DFT-LDA gives a neutral O interstitial in Ga4AsP3 (P-43m) (32-atom cell, from the pure elements) (remark: doubtful: it includes the strain energy of another functional's geometry) an E_f of -1.89 eV.
DFT (PBEsol) predicts that a neutral Oᵢ center in CuBa₂HgO₄ (P4/mmm) (32-atom cell, from the pure elements) has an E_f of 0.03 eV.
MACE-MPA-0 (machine-learned potential) predicts that a neutral La vacancy in hexagonal La2O3 (P-3m1) (30-atom cell, La-rich) has an E_f of 11.03 eV.
DFT (PBEsol) predicts that a neutral Zr_Ti center in ordered Zr₀.₅Ti₀.₅O₂ (I-4m2) (under -1% of biaxial strain in the (001) plane, 30-atom cell, from the pure elements) has an E_f of -0.95 eV.
DFT (PBE) predicts that a neutral V_Cd center in CdLi₂GeO₄ (C222₁) (32-atom cell, from the pure elements) has an E_f of 5.12 eV.
DFT (PBE) gives a neutral Liᵢ center in PbGe₇ (Pmm2) (32-atom cell, Pb-rich) (remark: doubtful: it includes the strain energy of another functional's geometry) an E_f of 0.11 eV.
r2SCAN meta-GGA predicts that a neutral Nb_W center in WNbSe₂Te₂ (P-6m2) (24-atom cell, from the pure elements) (remark: doubtful: it includes the strain energy of another functional's geometry) has an E_f of -1.67 eV.
DFT (PBEsol) predicts that a neutral Al_Ga center in ordered Ga₀.₅Al₁.₅O₃ (R3) (40-atom cell, from the pure elements) has an E_f of -2.95 eV.
DFT (PBE) predicts that a neutral Si vacancy (site 2 of 4) in Ge2Si (P3m1) (36-atom cell, Si-rich) has an E_f of 2.19 eV.
SevenNet-0 (machine-learned potential) predicts that a neutral V_Mg center (site 2 of 2) in ordered Mg₀.₅Cd₀.₂₅Zn₀.₂₅O (P3m1) (32-atom cell, from the pure elements) has an E_f of 7.31 eV.
vdW-DF-cx predicts that a neutral Moᵢ center in MoNbTe₄ (P-6m2) (24-atom cell, from the pure elements) (remark: doubtful: it includes the strain energy of another functional's geometry) has an E_f of 1.30 eV.
DFT (PBE) gives a neutral V_O center (next to 3 Ru) in IrRu₂HfO₈ (Pmmm) (24-atom cell, from the pure elements) an E_f of 3.61 eV.
DFT (PBE) gives a neutral N vacancy in ScTiN2 (R-3m) (28-atom cell, from the pure elements) (remark: doubtful: it includes the strain energy of another functional's geometry) an E_f of 3.21 eV.
PET-OMat-S (machine-learned potential) gives a neutral V_Ge center (site 2 of 6) in SnSi₅Ge₆ (P3m1) (48-atom cell, from the pure elements) (remark: doubtful: a label or description may not fit the structure that was computed) an E_f of 0.98 eV.
r2SCAN meta-GGA predicts that a neutral N vacancy (next to 6 Hf) in Hf3ZrC2N2 (Pmm2) (32-atom cell, from the pure elements) has an E_f of 4.06 eV.
r2SCAN meta-GGA predicts that a neutral Hᵢ center in 1T'-molybdenum ditelluride (24-atom cell, Mo-rich) (remark: doubtful: it includes the strain energy of another functional's geometry) has an E_f of 0.66 eV.
DFT (PBEsol) predicts that a neutral V_O center (site 2 of 8) in ordered MgGa₀.₅Al₁.₅O₄ (Cm) (28-atom cell, from the pure elements) has an E_f of 6.85 eV.
DFT (PBEsol) predicts that a neutral Fᵢ center in 2H-germanium (48-atom cell, from the pure elements) has an E_f of -2.24 eV.
DFT (PBEsol) predicts that a neutral Si_Ge center in ordered PtGe₀.₅Si₀.₅ (Pmc2₁) (32-atom cell, from the pure elements) has an E_f of -0.53 eV.
DFT (PBE) gives a neutral Al vacancy in V3Al (Pm-3n) (32-atom cell, V-rich) an E_f of 3.10 eV.
DFT (PBEsol) gives a neutral V_Co center in CoFe₂ (R32) (24-atom cell, Fe-rich) (remark: doubtful) an E_f of 2.16 eV.
DFT-LDA predicts that a neutral V_Al center in AlGa₂P₃ (P3m1) (24-atom cell, from the pure elements) (remark: doubtful) has an E_f of 4.59 eV.
LAK predicts that a neutral Arᵢ center in ScMg₂ (P6₃/mmc) (24-atom cell, Mg-rich) (remark: doubtful: it includes the strain energy of another functional's geometry) has an E_f of 4.97 eV.
DFT-LDA predicts that a neutral V_N center (site 8 of 8) in ordered Ge₀.₅Si₂.₅N₄ (Pm) (28-atom cell, from the pure elements) (remark: doubtful: it includes the strain energy of another functional's geometry) has an E_f of 6.19 eV.
DFT (PBEsol) predicts that a neutral V_Ge center (site 1 of 4) in ordered WGe₀.₈Si₁.₂ (P1) (30-atom cell, from the pure elements) has an E_f of 1.63 eV.
PET-OMat-S (machine-learned potential) gives a neutral C_B center in BC₂N (Pmm2) (32-atom cell, from the pure elements) an E_f of 1.81 eV.
SevenNet-0 (machine-learned potential) predicts that a neutral Mo vacancy in Mo6PtAl (Pm-3) (32-atom cell, from the pure elements) has an E_f of 2.05 eV.
DFT (PBEsol) gives a neutral Ge_Si center (site 1 of 2) in SnGe₉Si₂ (P3m1) (36-atom cell, from the pure elements) an E_f of -0.08 eV.
PET-OMAD-S (machine-learned potential) predicts that a neutral H interstitial in Zr2AlN (P63/mmc) (32-atom cell, from the pure elements) has an E_f of -0.34 eV.
rev-vdW-DF2 gives a neutral V_S center (site 3 of 3) in ordered SnS₁.₅Te₀.₅ (P3m1) (24-atom cell, from the pure elements) (remark: doubtful: it includes the strain energy of another functional's geometry) an E_f of 0.43 eV.
r2SCAN meta-GGA gives a neutral O vacancy in a sheet of Tl2O (36-atom cell, O-rich) an E_f of 2.56 eV.
DFT-LDA gives a neutral V_In center in ordered In₀.₂₅Al₀.₇₅P (P3m1) (32-atom cell, from the pure elements) (remark: doubtful: it includes the strain energy of another functional's geometry) an E_f of 4.11 eV.